DFT results

With r2SCAN meta-GGA, we obtain for Ti₆NSe₂ (space group C2/m, monoclinic) an EFG tensor eigenvalue Vzz for N of 0.90 ×10²¹ V/m², a nitrogen electric field gradient (EFG) asymmetry parameter of 0.13, an absolute value of the nuclear quadrupole coupling constant of nitrogen of 0.445 MHz, a highest N NQR frequency of 0.347 MHz, an EFG tensor eigenvalue Vzz for Se of -6.48 ×10²¹ V/m² and a selenium electric field gradient (EFG) asymmetry parameter of 0.76.

Calculations on HfFeSi (space group Pnma, orthorhombic) with r2SCAN meta-GGA yield an EFG tensor eigenvalue Vzz for Si of 1.08 ×10²¹ V/m² and a silicon electric field gradient (EFG) asymmetry parameter of 0.12.